Computed values

Within HSE06, a Co substitutional on Ga (Co_Ga) in wurtz-stannite AgCd2GaS4 (1-in-4 replacement) is found to have a ΔE_sub of 1.55 eV.
A Cu substitutional on Ca (Cu_Ca) in Ca1 Cl6 Li2 Mg1 in R3, no. 146 (1-in-4 replacement) was studied in r2SCAN+rVV10 (remark: doubtful: the run may have ended in a false, metastable or unconverged electronic or spin state), where its ΔE_sub equals 6.75 eV.
An O substitutional on S (O_S) in Ag2 Ba1 S1 Si1 Te3 in P1, no. 1 (1-in-4 replacement) was studied in PBEsol, where its ΔE_sub equals -1.82 eV.
A Bi substitutional on P (Bi_P) in ordered chalcopyrite ZnSnP2 (1-in-16 replacement) was studied in LDA (remark: doubtful: it includes the strain energy of another functional's geometry), where its ΔE_sub equals 1.20 eV.
A S substitutional on O (S_O) (site 4 of 4) in K2 O6 Si2 Zn1 in C2221, no. 20 (1-in-24 replacement) was studied in MACE-MPA-0 (machine-learned potential), where its ΔE_sub equals 3.00 eV.
Cd substituting for Ga in CaRh2GaGe in I4mm (1 in 5) was studied in r2SCAN+SOC (remark: doubtful: it includes the strain energy of another functional's geometry), where its ΔE_sub equals 1.59 eV.
Within PBEsol, Cl substituting for S (site 3 of 4) in LiMoS2 in P-1 (1 in 24) is found to have a ΔE_sub of 1.04 eV.
Within PET-OMat-S (machine-learned potential), an As substitutional on S (As_S) (site 3 of 4) in ordered TiSnS2.5Se1.5 in Cm, no. 8 (1-in-10 replacement) is found to have a ΔE_sub of 1.04 eV.